Calculated properties

## ThTe₂ (thorium ditelluride) (P3̄m1)
r2SCAN+D4 results
formation enthalpy: -1.37 eV atom⁻¹

## (105)-oriented DyCo₂B₂ surface (I4/mmm), spin polarization neglected
DFT (r2SCAN) results
work function φ: 3.33 eV

## Nd₂Sc₁₃Hf₁₅N₃₀ (C2/m)
DFT (r2SCAN) results
cell volume per atom: 11.8 Å³/atom

## NaLa₅Si₁₂O₂N₂₀ (P4)
r2SCAN+U ΔSCF, scaled to measurement results
predicted lowest Ce³⁺ 4f → 5d excitation energy: 2.79 eV

## (102)-oriented LiTlSe₂ surface (I4̄2d)
DFT (r2SCAN) results
γ_surf: 0.38 J/m^2

## AcCu8In7O16 (P2/m)
hybrid DFT (HSE06) results
formation enthalpy: -1.33 eV atom⁻¹

## CuTiSe₂ (R3m)
DFT (r2SCAN) results
remark: the magnetic order is undecided
max. atomic moment: 0.82 μB
μ0M: 0.15 T
absolute spin polarisation at the Fermi level: 95 %
energetic preference for ferromagnetism over the lowest-lying alternative ordering: -1 meV per magnetic atom

## V2W3Bi (I4/mmm)
DFT (r2SCAN) results
density: 13.28 g/cm³
formation energy with respect to competing phases: 82 meV per atom
cohesive energy (E_coh): 5.92 eV atom⁻¹
electronic density of states at the Fermi level N(EF): 0.52 per eV per atom